crystal  symmetry  system  method  remark  result
reaction SiH2I2* → SiH2I* + I* on Si-terminated IrSi(011) (axes b < a < c) precovered with 2.5 CH2CHCH2 per nm²  -  1.57 nm² cell  rev-vdW-DF2  this method missed its lab check on clean surfaces' barriers; any barrier to entering the layer is left out; the saddle is mainly another motion than the bond's breaking  TS energy vs. gas-phase reactant 0.28 eV
SiH₃SiH₂* on Mo(321) at an acac precoverage of 1.8 nm⁻²  -  1.67 nm² cell, acac: acetylacetonate  optB88-vdW//rev-vdW-DF2  the same calculation in rev-vdW-DF2 missed its lab check on clean surfaces; an adsorbate has partly split; an adsorbed state may be short-lived; the layer has a lower arrangement that the search missed; the clean surface was searched harder than the layer; the clean surface's cell may differ in width  shift in adsorption energy vs. the clean surface (positive if weaker) 0.87 eV
tetragonal HfO₂ in P42/nmc with Al at 12.5% and Si at 6.25% of the cation sites and O vacancies at 3.12% of the O sites for charge neutrality  -  stress-free, one quasi-random Hf26Al4Si2O62 cell  HSE06 on r²SCAN+rVV10 geometries  not checked against measurements; the tetragonal cell is distorted, and is tetragonal only on average  theoretical band gap E_g (counting any defect levels) 5.9 eV
wurtzite AlN  P6₃mc, hexagonal  complex of a Zn-for-Al substitution and a Si-for-Al substitution (Zn_Al–Si_Al), in its lowest form at each charge  r²SCAN  not checked against measurements  (+/0) CTL above the VBM 0.13 eV; ∂(ε(+1/0) − E_VBM)/∂P 1 meV/GPa; d[E_C − ε(+1/0)]/dP 41 meV/GPa
single Zr adatom on a free-standing pristine InSe monolayer  -  at the transition state for passing through  r²SCAN+rVV10  the highest hop lies on one face, not in the crossing  perpendicular distance from the mid-plane of the sheet 4.33 Å; Bader effective charge of Zr, positive for electron loss 1.02 e; shortest zirconium–selenium distance 2.72 Å; ΔE_def(sheet) 0.57 eV
aqueous Si-Si bond oxidation by H₂O₂ with added HF in the Si(SiH₃)₂F-SiH₃ cluster used to model silicon  -  3 further explicit waters, etchant at 1 mol/L, its parts already together, multistep oxidation  LC-ωPBE-D3(BJ)/SMD//B3LYP-D4  this method missed its lab check; the change with temperature is unreliable  log10 of the per-bond transition state theory rate in s⁻¹ at 80 °C with 1 M preformed etchant complex -4.4
wet cleavage of the Si-O bond of Si(CF₃)(OH)₂-OSiH₃ by water, no added acid or base (cluster model of a low-k film or silane monolayer)  -  3 further explicit waters, in pure water, associative path  LC-ωPBE-D3(BJ)/SMD//B3LYP-D4  this method missed its lab check  relative free energy of the product complex (PC) at 25 °C, with the sum of the isolated reactants set to zero 21.1 kJ/mol
reactant complex of the gas-phase abstraction Ti(N(CH3)2)2Cl2 + H → Ti(N(CH3)2)2Cl + HCl  -  doublet  ωB97X-D3(BJ)  -  ΔS(298 K, 1 bar) relative to separated reactants -96.7 J/(mol K); length of the additional Ti-H bond between the two reactants 1.74 Å; order of the additional titanium-hydrogen bond between the two reacting species from Mayer analysis 0.70; length of the additional N-H bond between the two reactants 1.82 Å; order of the additional nitrogen-hydrogen bond between the two reacting species from Mayer analysis 0.20; Hirshfeld fragment charge (first reactant) 0.06 e
zero-bias MIM junction of FE Hf₀.₅Zr₀.₅O₂(001) (Pca2_1) with Mo(110) on both sides  -  8 cation planes thick, ordered alloy, bcc Mo strained to fit the film, abrupt single-domain model, polarization counted from cubic fluorite, with Sr in place of all the outermost cations and 1 O removed for each outermost cation at its top interface, polarized toward the top interface, at the interface that the polarization points toward  r²SCAN+rVV10  not checked against measurements; the film became distorted at an interface; the film reconstructed here  interlayer spacing between the last cation layer of the film and the first electrode layer 3.28 Å; out-of-plane buckling of the electrode's atomic layer adjacent to the film 0.08 Å; area-normalized Bader charge of the adjacent half-electrode -2.84 e/nm²
Si(100)-(2×1) dimer rows capped with one H per dimer atom, 6.8 H per nm² swapped for F  -  one impact of a neutral 25 eV Ar atom, incident along the normal, aimed at a point 0.1 Å from the highest Si atom, on a line that passes 0.59 Å from F 1.5 Å above the top and 0.10 Å from Si at the top, slab at 0 K  RPBE on r²SCAN geometries  not checked against measurements; one trajectory, not a mean  energy of the relaxed post-impact slab and all outgoing species at rest, relative to the initial slab plus the isolated projectile 3.23 eV
dissociation step SiC(CH₃)(NCH₃)₂(ad) → MeC(NMe)2(ad) + Si(ad) on Ni(111)  -  Me-amd: N,N'-dimethylacetamidinate  rev-vdW-DF2  this method missed its lab check; the saddle has no imaginary mode on a rigid slab  forward activation barrier from the adsorbed reactant 0.08 eV
Al at the symmetric Σ9 (114)[11̄0] tilt GB in Rh (fcc)  -  substituting for Rh, 3.26 solute atoms per nm²  r²SCAN + Landauer transport  this method missed its lab check on pure metals' clean boundaries; may not be converged  additional specific resistance due to the solute 0.045 fΩ m²; specific resistance 0.455 fΩ m²; average electron reflection coefficient 51.9 %; Landauer conductance divided by cross-sectional area 1.140 ×10¹⁵ S/m²